DFT results

crystal  space group  case  expt.  theory  remark  result
Ga2SbBr  No. 187  same cell size and shape as Ga2SbCl  -  rev-vdW-DF2  -  near-Fermi-level density of states (DOS, window half-width ≈ 0.2 eV) 0.242 states/eV per atom
ordered In0.5Al0.5P0.75As0.25  No. 6  -  -  MACE-MPA-0 (machine-learned potential)  -  G_Hill 33.33 GPa; VRH Young's modulus 87.51 GPa; Voigt-Reuss-Hill Poisson ratio ν_VRH 0.313; empirical Vickers hardness estimate 5.034 GPa; aggregate compressional wave velocity VP 5.610 km/s; transverse wave speed cT in a polycrystalline solid 2.929 km/s
ordered Sn0.75Ge0.25Se  No. 6  +0.5% equibiaxial strain in (001)  -  HSE06@PBE  -  calculated band gap Eg 1.0 eV
Rh2Pt  R32  -  -  r²SCAN+rVV10  doubtful: it includes the strain energy of another functional's geometry  formation energy from the elements 0.1 eV atom⁻¹
Sr2ZrSnO6  No. 87  -  -  MACE-MPA-0 (machine-learned potential)  -  minimum optical phonon frequency ω_min at the Γ point (imaginary modes negative) -80.52 cm^-1
anatase (titanium dioxide)  -  +2% equibiaxial strain in (001)  unstrained TiO2 (anatase, I41/amd): a = 3.784, c = 9.515 Å, density 3.894 g/cm³ (298 K)  PBEsol  -  lattice parameter a 3.845 angstrom; unit-cell parameter c 9.288 angstrom; density 3.863 g/cm3; mean nearest-neighbour distance 1.956 angstrom; min. O–1NN distance 1.956 angstrom; distance from O to its farthest first-shell neighbor 1.961 angstrom
ordered Nb0.75Ta0.25N  No. 221  -  -  PBE  doubtful  near-Fermi-level density of states (DOS, window half-width ≈ 0.2 eV) 0.421 states/eV per atom
Mn3PtN  No. 115  -  -  LDA  -  magnetic moment per atom 0.0 μ_B/atom
Fe7Pt8Ni  No. 65  -  -  EAM (force field)  -  V/N 13 Å^3/atom
ordered Ga0.4Al0.6As  No. 160  -  -  LDA  -  directionally averaged hole effective mass (harmonic mean) 0.164 m0
ReSeTe  Pm  -  -  optB88-vdW  -  formation energy from the elements 0.0 eV atom⁻¹
GeBi3SbTe7  No. 156  -  -  LDA (VWN)  -  directionally averaged hole effective mass (harmonic mean) 0.080 m0
H4CoO2BrCl  Cm  -  -  PBE  -  V/N 14 Å^3/atom
ordered PbS0.4Se0.6  No. 166  uniaxial strain ε = +1.5% along [11-20]  -  PET-OMat-S (machine-learned potential)  -  strain-induced change in total energy 0.889 meV per atom; stress along the uniaxial loading direction (positive for tension) 0.682 GPa
BiTiO3  No. 221  -  -  PBE  -  near-Fermi-level density of states (DOS, window half-width ≈ 0.2 eV) 0.481 states/eV per atom
MoRhIr2  No. 156  -  -  PBEsol  -  basal-plane resistivity scaling figure of merit (ρ0λ) 5.920 10⁻¹⁶ Ω m²; (ρλ)_c 8.595 10⁻¹⁶ Ω m²